r2SCAN+rVV10 predicts that Zn2CdTe3 (1 0 0) (No. 36) (slab thickness = 6.6 Å) has an ionization energy of 5.82 eV.
HSE06 hybrid DFT predicts that ordered Cd0.2Zn0.8S0.4Te0.6 (11-20) (No. 160) (slab thickness = 4.2 Å) has an electron affinity of 2.92 eV.
SG4 predicts that a Ta substitutional on Ti (Ta_Ti) (3-fold site) in Hf2Ti3Al2C3 (No. 166) (1-in-12 replacement) has a density of states within about 0.4 eV of the Fermi level of 0.327 states/eV per atom.
HSEsol predicts that a Tl substitutional on Mg (Tl_Mg) in Mg2Pt (No. 140) (1-in-16 replacement) has a density of states within about 0.4 eV of the Fermi level of 0.274 states/eV per atom.
vdW-DF3-opt2 gives neutral antisite Sc on the Co sublattice (Sc_Co) in ScCoIn5 (No. 123) (28-atom supercell) a density of states within about 0.4 eV of the Fermi level of 0.540 states/eV per atom.
DFT-LDA predicts that the neutral Se vacancy (V_Se) (next to 2 Sn and 1 Zr) in ZrSnS2Se2 (No. 9) (relative to the pure elements, supercell of 24 atoms) (remark: doubtful: it includes the strain energy of another functional's geometry) has a formation energy of 0.92 eV.
r2SCAN+SOC predicts that the neutral Zn vacancy (V_Zn) (site 2 of 2) in ordered Ba0.5Sr0.5Zn (No. 160) (relative to the pure elements, supercell of 28 atoms) has a formation energy of 0.85 eV.
HSE06 hybrid DFT gives neutral antisite Pd on the Mg sublattice (Pd_Mg) in Mg2PdBi (No. 123) (32-atom supercell) a density of states within about 0.4 eV of the Fermi level of 0.287 states/eV per atom.
BLYP predicts that the neutral Li vacancy (V_Li) in NaLi2LaBi2 (No. 12) (relative to the pure elements, supercell of 24 atoms) (remark: doubtful: it includes the strain energy of another functional's geometry) has a formation energy of 1.12 eV.
DFT (PBEsol) predicts that a (010) film of IrCo (about 8 Å thick ({0001} on the underlying hexagonal axes), with Pt for the outermost Co) has a density of states within about 0.2 eV of the Fermi level of 1.262 states/eV per atom, a spin polarisation near the Fermi level of -1.98 % and a largest spin moment on one atom of 1.319 μB.
HSE06 hybrid DFT predicts that SrRhZn (No. 62) has a calculated band gap of 0.00 eV.
r2SCAN meta-GGA predicts that Rb2ThAg2Se4 (No. 12) has a lattice constant a of 15.72 Å, a lattice constant b of 4.341 Å, a lattice constant c of 8.225 Å and a β of the conventional cell of 109.8 °.